intermediate in the aqueous cleavage of the Zn-O bond of Zn(OH)(H2O)2-OIn(OH)2(H2O) (a cluster model of an oxide of In, Ga, Zn or Sn, such as IGZO or ITO) by HF with H3O⁺, 3 further explicit waters, etchant at 1 mol/L, its parts already together, a path on which the metal first binds the new group; at this point: with the bond whole and a new group other than water on the metal by B3LYP-D4/C-PCM → angle between the new bond and the bond to the leaving group 92 degrees